crystal & symmetry & method & net magnetic moment [μB per atom] \\
\hline
LiSb$_2$ & P4/mbm & r²SCAN & 0.00 \\
Cs$_3$AsO$_4$ (caesium arsenate) & Imm2 & PBE0 & 0.00 \\
AuCd$_2$Pd & Fm-3m & GGA-PBEsol & 0.00 \\
Te$_7$Tl$_9$ & C2/m & r2SCAN+rVV10 & 0.00 \\
AgO$_2$Rb$_3$ & Ibam & r²SCAN & 0.00 \\
F$_6$Hg$_3$O$_2$Si & P-3m1 & r2SCAN+D4 & 0.00 \\
As$_3$Cs$_3$GeLi$_2$ & R32 & r2SCAN+rVV10 & 0.00 \\
NaBiO$_3$ (sodium metabismuthate) & Fd-3m & r²SCAN & 0.00 \\